## PtNi3Ti2Si2 (Pm)
DFT (PBE) results
volume: 13.2 Å³ per atom

## Pb4SSe2Te (R3m)
DFT (PBE) results
volume: 30.5 Å³ per atom